Calculated properties

gaseous SiCl2Br2, name: dibromodichlorosilane by binary-encounter-Bethe (BEB) theory on G0W0 levels//ωB97X-D3(BJ) (remark: this method missed its lab check) -> peak total electron-impact ionization cross section 17.4 Å²
gaseous Si(GeH3)(NMe2)3, name: tris(dimethylamino)(germyl)silane by binary-encounter-Bethe (BEB) theory on Hartree-Fock orbitals with an ωB97M-V threshold (remark: this method missed its lab check) -> peak total electron-impact ionization cross section 30.1 Å²
gaseous CuBr2, name: copper dibromide by binary-encounter-Bethe (BEB) theory on G0W0 levels//ωB97X-D3(BJ) (remark: not checked against measurements) -> peak total electron-impact ionization cross section 11.1 Å², electron energy at the peak of the ionization cross section 72 eV
gaseous SiF2I2, name: difluorodiiodosilane by binary-encounter-Bethe (BEB) theory on Hartree-Fock orbitals with an ωB97M-V threshold (remark: this method missed its lab check) -> peak total electron-impact ionization cross section 13.2 Å²
gaseous 1-C4H8, name: 1-butene by binary-encounter-Bethe (BEB) theory on G0W0 levels//ωB97X-D3(BJ) (remark: this method missed its lab check) -> peak total electron-impact ionization cross section 11.2 Å²
gaseous c-C3F6, name: hexafluorocyclopropane by binary-encounter-Bethe (BEB) theory on G0W0 levels//ωB97X-D3(BJ) (remark: this method missed its lab check) -> peak total electron-impact ionization cross section 11.3 Å²
gaseous HfCpBr, name: bromo(cyclopentadienyl)hafnium by binary-encounter-Bethe (BEB) theory on G0W0 levels//ωB97X-D3(BJ) (remark: not checked against measurements; a ground state's spin is unsure; spin-contaminated) -> peak total electron-impact ionization cross section 22.0 Å², electron energy at the peak of the ionization cross section 64 eV
gaseous WFCl, name: chlorofluorotungsten by binary-encounter-Bethe (BEB) theory on G0W0 levels//ωB97X-D3(BJ) (remark: not checked against measurements; a ground state's spin is unsure) -> peak total electron-impact ionization cross section 10.0 Å², electron energy at the peak of the ionization cross section 72 eV
gaseous SnF4(NHMe2), name: (dimethylamine)tetrafluorotin by binary-encounter-Bethe (BEB) theory on Hartree-Fock orbitals with an ωB97M-V threshold (remark: this method missed its lab check) -> peak total electron-impact ionization cross section 13.2 Å²
gaseous GaCl2(NEt2), name: dichloro(diethylamido)gallium by binary-encounter-Bethe (BEB) theory on Hartree-Fock orbitals with an ωB97M-V threshold (remark: this method missed its lab check) -> peak total electron-impact ionization cross section 20.9 Å²
gaseous CS2, name: carbon disulfide by binary-encounter-Bethe (BEB) theory on G0W0 levels//ωB97X-D3(BJ) (remark: this method missed its lab check) -> peak total electron-impact ionization cross section 9.01 Å²
gaseous SbCl2I, name: dichloroiodoantimony by binary-encounter-Bethe (BEB) theory on Hartree-Fock orbitals with an ωB97M-V threshold (remark: this method missed its lab check) -> peak total electron-impact ionization cross section 15.2 Å²
gaseous SiH2Me, name: dihydrido(methyl)silicon by binary-encounter-Bethe (BEB) theory on Hartree-Fock orbitals with an ωB97M-V threshold (remark: this method missed its lab check) -> peak total electron-impact ionization cross section 7.33 Å²
gaseous C6F12O, name: perfluoro(2-methyl-3-pentanone) by binary-encounter-Bethe (BEB) theory on G0W0 levels//ωB97X-D3(BJ) (remark: this method missed its lab check) -> peak total electron-impact ionization cross section 23.2 Å²
gaseous AlMe2(CH2tBu), name: dimethyl(neopentyl)aluminium by binary-encounter-Bethe (BEB) theory on G0W0 levels//ωB97X-D3(BJ) (remark: this method missed its lab check) -> peak total electron-impact ionization cross section 24.9 Å²
gaseous SnMe(SiH3), name: methyl(silyl)tin by binary-encounter-Bethe (BEB) theory on G0W0 levels//ωB97X-D3(BJ) (remark: this method missed its lab check) -> peak total electron-impact ionization cross section 13.4 Å²
gaseous GeMe(OH), name: hydroxo(methyl)germanium by binary-encounter-Bethe (BEB) theory on Hartree-Fock orbitals with an ωB97M-V threshold (remark: this method missed its lab check) -> peak total electron-impact ionization cross section 8.24 Å²
gaseous SnHI2, name: hydridodiiodotin by binary-encounter-Bethe (BEB) theory on G0W0 levels//ωB97X-D3(BJ) (remark: this method missed its lab check) -> peak total electron-impact ionization cross section 16.2 Å²
gaseous BuPO3H2, name: butylphosphonic acid by binary-encounter-Bethe (BEB) theory on Hartree-Fock orbitals with an ωB97M-V threshold (remark: this method missed its lab check) -> peak total electron-impact ionization cross section 17.1 Å²
gaseous MoCp, name: (cyclopentadienyl)molybdenum by binary-encounter-Bethe (BEB) theory on G0W0 levels//ωB97X-D3(BJ) (remark: not checked against measurements) -> peak total electron-impact ionization cross section 20.1 Å², electron energy at the peak of the ionization cross section 66 eV
gaseous ZnCp, name: (cyclopentadienyl)zinc by binary-encounter-Bethe (BEB) theory on Hartree-Fock orbitals with an ωB97M-V threshold (remark: this method missed its lab check) -> peak total electron-impact ionization cross section 13.7 Å²
gaseous BMe2(StBu), name: (tert-butanethiolato)dimethylborane by binary-encounter-Bethe (BEB) theory on G0W0 levels//ωB97X-D3(BJ) (remark: this method missed its lab check) -> peak total electron-impact ionization cross section 24.3 Å²